DFT results

Ag<sub>2</sub>Ba<sub>3</sub>Ga<sub>4</sub> (C2/m) was studied in r2SCAN meta-GGA, where its mean Ba Bader volume equals 29.7 Å^3, its mean Ag Bader volume equals 29.9 Å^3 and its mean Ga Bader volume equals 28.7 Å^3.
Within r2SCAN meta-GGA, NdNi5Sn (No. 194) is found to have a mean Nd Bader volume of 17.4 Å^3, a mean Ni Bader volume of 13.0 Å^3 and a mean Sn Bader volume of 19.0 Å^3.
Li<sub>8</sub>O<sub>6</sub>Ti (P6<sub>3</sub>cm) was studied in r2SCAN meta-GGA, where its mean Li Bader volume equals 3.0 Å^3, its mean Ti Bader volume equals 8.2 Å^3 and its mean O Bader volume equals 18.2 Å^3.
Br<sub>4</sub>Cs<sub>3</sub>I<sub>3</sub>Pb<sub>2</sub> (Immm) was studied in r²SCAN+rVV10, where its mean Cs Bader volume equals 43.9 Å^3, its mean Pb Bader volume equals 24.6 Å^3, its mean I Bader volume equals 53.1 Å^3 and its mean Br Bader volume equals 46.2 Å^3.